4H-silicon carbide (P6₃mc), substitutional Rh on the Si site (site 2 of 2), site fraction 1/16 | PET-OMat-S+D3(BJ) (machine-learned potential) | substitutional energy 4.21 eV
rock-salt ScN (Fm-3m), Re substituting for Sc, 12.5% Re | HSE06 (remark: doubtful: the cells may be in different spin or electronic states, so their differences needn't come from the stated change) | DOS near EF (about ±0.4 eV) 0.220 states/eV per atom